Calculated properties

ScFeAl2 (P4/mmm, #123) by PET-OMat-S (machine-learned potential) (remark: doubtful: it relaxed to a cell whose proportions differ from the given one's by over 8%) => C44 88.16 GPa, polycrystalline Poisson's ratio ν (Hill average) 0.229, longitudinal wave velocity of the polycrystalline aggregate 6.809 km/s, S-wave velocity of the polycrystalline material 4.038 km/s, θD^el 534.7 K
Ti3MoSi4 (Cmc21), (110) surface, 11.7 Å film by BLYP => workfunction 4.22 eV
Sc4PS2 (Cmcm, #63) by r2SCAN => crystallographic density Dx 3.473 g/cm3, average nearest-neighbor distance ⟨dNN⟩ 2.516 Å, a 3.643 Å, b 11.92 Å, lattice parameter c 12.11 Å, avg. distance from P to its 6 NNs 2.711 Å
Y2SnC (R-3m), neutral C vacancy, 28-atom cell, from the pure elements by LDA (remark: doubtful: it includes the strain energy of another functional's geometry) => defect formation enthalpy ΔHf 0.86 eV
ordered Hg0.4Zn0.6S0.4Te0.6(010) (Imm2, #44), 4.2-Å-thick slab by AM05 (remark: doubtful: it includes the strain energy of another functional's geometry) => specific surface energy 0.22 J/m^2
In2SiS2Se (P-1), sheet, 1 layer by rVV10 => electron affinity (EA) 3.04 eV
Ti6Co5Cu(001) (Immm, #71), 6.3-Å-thick slab by PBEsol => average nearest-neighbor distance ⟨dNN⟩ 2.462 Å, film thickness t from the outermost nuclear positions 4.313 Å, smallest interatomic separation 2.366 Å
ZrPd2Cu(100) (I4/mmm, #139), 7.9-Å-thick slab by r2SCAN => specific surface energy 2.06 J/m^2
CaPtAs (I4_1md, #109) by r2SCAN => DOS near EF (about ±0.4 eV) 0.381 states/eV per atom
Ti3Ag3S8 (R-3m), neutral Ti-on-Ag antisite (4-fold site), 28-atom cell, from the pure elements by HSE06 (remark: doubtful: it includes the strain energy of another functional's geometry) => defect formation enthalpy ΔHf -2.69 eV
Ga6P5As (P31m, #157) by SOGGA => hole effective mass (harmonic mean over directions) 0.226 m₀
PtPdTe3S, Cu substitutional on Pt (CuPt) in a sheet, site fraction 1/4 by SCAN+rVV10 (remark: doubtful: the cell isn't fully relaxed) => substitutional energy 1.60 eV
MoAl4 (Cm, #8), Ag substitutional on Mo (AgMo) (11-fold site), site fraction 1/6 by PET-OMat-S (machine-learned potential) => substitutional energy 1.42 eV
ordered TaW0.5Mo0.5 (Fm-3m, #225), neutral W on the Mo site (WMo), supercell size: 32 atoms, reference: pure elements by r2SCAN => defect formation enthalpy ΔHf 0.19 eV
orthorhombic gadolinium indate by PBEsol+SOC (remark: doubtful) => largest local spin magnetic moment μ_spin 6.743 μB, maximum absolute site-resolved orbital moment m_orb 0.018 μB
ZrIrGa2(010) (Cmcm, #63), 9.7-Å-thick slab by HSE12s (remark: doubtful: it includes the strain energy of another functional's geometry) => specific surface energy 1.83 J/m^2
Sc12FeAl3 (P4/mmm), Mn substituting for Sc (site 2 of 5), 1 in 24 by PBEsol => DOS near EF (about ±0.4 eV) 1.279 states/eV per atom, spin polarization around the Fermi energy -9.19 %, largest local spin magnetic moment μ_spin 2.933 μB
Zr3Ti2TaN6 (C2/m), (010) surface, 4.7 Å film by r²SCAN+SOC => calculated Eg 0.00 eV
ScBiSb2Se6 (Cm) by LDA => electron band mass 0.31 m₀
AlB2P3 (P6_3mc, #186), Ge substitutional on B (GeB) (site 2 of 2), site fraction 1/16 by PBEsol => DOS near EF (about ±0.4 eV) 0.149 states/eV per atom
CoPt3, (111) film, about 11 Å thick, with Zn for the outermost Co by LDA => DOS near EF (about ±0.2 eV) 1.355 states/eV per atom, spin polarization around the Fermi energy -32.43 %, largest local spin magnetic moment μ_spin 1.847 μB
AuZn5 (P-62m), (10-10) surface, 4.1 Å film by vdW-DF2 (remark: doubtful: it includes the strain energy of another functional's geometry) => specific surface energy 0.37 J/m^2
Ta8V3Mo (I4mm, #107) by r2SCAN => cell volume per atom 16.7 Å³ per atom
Al12GeP7As2Sb2 (P1, #1), small pair separation by r²SCAN+SOC (remark: doubtful: it includes the strain energy of another functional's geometry) => defect–defect interaction energy (negative if attractive) -0.222 eV